Computed values

polar orthorhombic Hf0.5Zr0.5O2(001) thin film (space group Pca2_1) with silicon-terminated CoSi2(001) top and bottom electrodes shorted together, 8 cation planes thick, ordered alloy, fluorite-type CoSi2 strained to fit the film, abrupt single-domain model, polarization counted from cubic fluorite, with 1/2 O added for each outermost cation at its top interface, polarized away from the top interface by LDA on r2SCAN+rVV10 geometries (remark: not checked against measurements; the electrode is strained by up to 5.1%; includes any change in the interface's reconstruction) → uncorrected reaction energy for adding oxygen to the stoichiometric interface from O2 at 0 K -4.17 eV per O added
a shorted capacitor of polar (Pca21) Hf0.5Zr0.5O2 (111) between Pt(111) electrodes, 6 cation planes thick, ordered alloy, fcc Pt strained to fit the film, abrupt single-domain model, polarization counted from cubic fluorite, with 1 O added for each outermost cation at its top interface, polarized away from the top interface by PBEsol on r2SCAN+rVV10 geometries (remark: not checked against measurements; an electrode reconstructed; an energy is sensitive to the k-mesh; an electrode reconstructed in the reference capacitor; includes any change in the interface's reconstruction) → uncorrected reaction energy for adding oxygen to the stoichiometric interface from O2 at 0 K -0.60 eV per O added
short-circuited IrO2(100)/Hf0.5Zr0.5O2(001)/IrO2(100) capacitor with a polar Pca2_1 film and O-terminated electrodes, 8 cation planes thick, ordered alloy, rutile IrO2 strained to fit the film, abrupt single-domain model, polarization counted from cubic fluorite, with 1 O added for each outermost cation at its top interface, polarized toward the top interface by spin-polarized r2SCAN+rVV10 on geometries relaxed without spin (remark: not checked against measurements; the reference film became distorted at an interface; includes any change in the interface's reconstruction) → uncorrected reaction energy for adding oxygen to the stoichiometric interface from O2 at 0 K -0.20 eV per O added